First-principles data

orthorhombic NaH2AlCO5 (space group Imma, #74) was studied in HSE06@PBE, where its calculated lowest direct bandgap equals 7.470 eV.

Within MACE-MPA-0+D3(BJ) (machine-learned potential), ilmenite CdSnO3 (space group R-3) (+3% biaxial strain in the (10-10) plane) is found to have a ΔE vs. the undeformed cell of 13.95 meV atom⁻¹ and an average in-plane stress (σ_xx + σ_yy)/2 (tensile > 0) of 5.447 GPa.

Within GGA-PBE, RhCo2Ni (space group P3m1) is found to have a c-axis Drude plasma frequency of 4.514 eV, a product of resistivity and electron mean free path, averaged over directions of 6.987 10⁻¹⁶ Ω m², a (ρλ)_ab of 6.058 10⁻¹⁶ Ω m² and a ρ_0 × λ (∥ c) of 10.08 10⁻¹⁶ Ω m².

Within GGA-PBE, cubic AlP (+2.4% biaxial strain in the (110) plane, other dimensions held) (remark: without LO-TO splitting) is found to have a highest phonon wavenumber at q = 0 (without LO–TO splitting) of 408 cm^-1. In the lab, unstrained AlP (zincblende, F-43m) shows a zone-centre TO phonon of 54.5 meV.

InGa2P3 (space group Cm) (+1.5% uniaxial strain along [100]) was studied in GGA-PBEsol, where its V/N equals 21.9 A^3/atom.

cubic perovskite CaCl3Cs (space group Pm-3m, #221) (+3% biaxial strain in the (110) plane, other dimensions held) was studied in r2SCAN+rVV10, where its minimum optical phonon frequency ω_min at the Γ point (imaginary modes negative) equals 38.90 cm^-1.

Within PET-OMat-S (machine-learned potential), orthorhombic B2CoFe2Ni (space group Fmm2, #42) (+2.25% biaxial strain in the (001) plane) is found to have a V/N of 9.1 A^3/atom.

GeSiO4 (space group Pc) (+1.5% uniaxial strain along [010]) was studied in GGA-PBEsol, where its V/N equals 15.4 A^3/atom.